Simulation summary

[r2SCAN] orthorhombic Au2PtBa2 (space group Cmce, no. 64), (111) slab: vacuum work function = 1.83 eV
[PBEsol] orthorhombic Cu2CoLa2 (space group Cmcm, no. 63), (010) slab, spin-unpolarized: vacuum work function = 2.52 eV
[r2SCAN] orthorhombic BeRhMg2B5 (space group Pbam, no. 55), (101) slab: vacuum work function = 4.36 eV
[r2SCAN] cubic PdSrSi (space group P213, no. 198), (100) slab: vacuum work function = 3.23 eV
[r2SCAN] monoclinic AgTa5 (space group C2/m, no. 12), (001) slab: vacuum work function = 4.01 eV
[r²SCAN+rVV10] trigonal ZrLu2N2 (space group P-3m1, no. 164), (10-12) slab: vacuum work function = 2.90 eV
[r2SCAN] monoclinic AlPt3Fe2 (space group C2/m, no. 12), (310) slab: vacuum work function = 4.82 eV
[r2SCAN] orthorhombic TaPaC2 (space group Pnma, no. 62), (112) slab: vacuum work function = 3.94 eV
[r2SCAN] tetragonal InHfIr2 (space group I4/mmm, no. 139), (100) slab: vacuum work function = 4.36 eV
[r2SCAN] D022 titanium trialuminide (space group I4/mmm, no. 139), (110) slab: vacuum work function = 4.18 eV
[r²SCAN+rVV10] rhombohedral Nb2SnS4 (space group R-3m, no. 166), (0001) slab: vacuum work function = 6.03 eV
[r2SCAN] trigonal AgTi2C (space group P-3m1, no. 164), (0001) slab: vacuum work function = 3.49 eV
[r2SCAN] hexagonal GaPt (space group P63/mmc, no. 194), (11-20) slab: vacuum work function = 4.57 eV
[r2SCAN] tetragonal Nb2N3 (space group P42/nmc, no. 137), (112) slab: vacuum work function = 4.18 eV
[r2SCAN] LuB2C2 (space group P4/mbm), (001) surface: vacuum work function = 3.64 eV
[r2SCAN] tetragonal Ga7Pt2Ru4 (space group I4/mmm, no. 139), (110) slab: vacuum work function = 4.80 eV
[r2SCAN] cubic AuPdNb6 (space group Pm-3, no. 200), (111) slab: vacuum work function = 3.87 eV
[r2SCAN] trigonal Zr11N12 (space group P-3m1, no. 164), (0001) slab: vacuum work function = 5.65 eV
[r2SCAN] Nd5NSe4 (space group C2/m), (151) surface: vacuum work function = 2.46 eV
[r²SCAN+rVV10] monoclinic tantalum trisulfide (space group P21/m, no. 11), (201) slab: vacuum work function = 5.61 eV
[r2SCAN] orthorhombic GaTi2Ge3 (space group Pmma, no. 51), (102) slab: vacuum work function = 4.69 eV
[r2SCAN] triclinic ThSc8La7O24 (space group P-1, no. 2), (100) slab: vacuum work function = 2.73 eV
[r2SCAN] tetragonal SnAl2Zr (space group I4/mmm, no. 139), (111) slab: vacuum work function = 4.13 eV
[r2SCAN] trigonal Be7AuSi (space group P-3m1, no. 164), (0001) slab: vacuum work function = 4.39 eV